First-principles data

LiIn2GaF6 in Fm-3m
functional: hybrid DFT (HSE06)
calculated least direct gap: 3.80 eV
calculated band gap with spin-orbit coupling: 3.78 eV

CsLuGeSe3 in P21/m
functional: hybrid DFT (HSE06)
calculated least direct gap: 1.61 eV
calculated band gap with spin-orbit coupling: 1.52 eV

C16H14N4O3S in P-1
functional: hybrid DFT (HSE06)
calculated least direct gap: 2.35 eV
calculated band gap with spin-orbit coupling: 2.35 eV

Ba3CrSn2O9 in C2/m
functional: hybrid DFT (HSE06)
calculated least direct gap: 2.28 eV
calculated band gap with spin-orbit coupling: 2.25 eV

Zn2Pt3O8 in C2/m
functional: hybrid DFT (HSE06)
calculated least direct gap: 2.93 eV
calculated band gap with spin-orbit coupling: 2.87 eV
calculated least direct gap with spin-orbit coupling: 3.00 eV

RbCuMnS2 in I-4m2
functional: DFT (r2SCAN)
calculated least direct gap: 2.23 eV

MnCr2O8 in P-3
functional: GW (G₀W₀@r²SCAN)
calculated least direct gap: 2.88 eV
calculated band gap with spin-orbit coupling: 2.78 eV
distance between the two spins' valence tops: 0.17 eV
distance between the two spins' conduction bottoms: 0.08 eV
quasiparticle weight at valence top: 0.67
quasiparticle weight at conduction bottom: 0.68

RbMnGaF6 in P312
functional: hybrid DFT (HSE06)
calculated least direct gap: 5.08 eV